Calculated properties

1. amorphous In-Zn mixed oxide with a molar In-to-Zn ratio of 2:1, O atom (bonded to 2 In and 2 Zn at 2.00 to 2.16 Å), defect-free, quenched sample 8: DFT (r2SCAN) (remark: such values missed their lab check; a learned potential made the glass) ¹⁷O quadrupolar coupling constant C_Q -3.50 MHz, EFG asymmetry parameter η 0.54